Calculated properties

Calculations on holes in the valence band of Zn3TeSe2 (space group Cc) with r2SCAN+SOC yield a Seebeck coefficient at 600 K (doping 1e+18 per cm³) of 583 μV/K, a Seebeck coefficient at 600 K (doping 1e+19 per cm³) of 387 μV/K, a Seebeck coefficient at 600 K (doping 1e+20 per cm³) of 206 μV/K and a Seebeck coefficient at 600 K (doping 1e+21 per cm³) of 77 μV/K.

Calculations on holes in the valence band of SrLa5F17 (space group P1) with r2SCAN+SOC yield a Seebeck coefficient at 600 K (doping 1e+18 per cm³) of 788 μV/K, a Seebeck coefficient at 600 K (doping 1e+19 per cm³) of 590 μV/K, a Seebeck coefficient at 600 K (doping 1e+20 per cm³) of 393 μV/K and a Seebeck coefficient at 600 K (doping 1e+21 per cm³) of 202 μV/K.